Calculated properties

With DFT (LDA), we obtain for Sn2Cd2SeTe3 in No. 160 (keeping the Sn2Ge2SeTe3 lattice) a density of states within about 0.2 eV of the Fermi level of 0.240 states/eV per atom.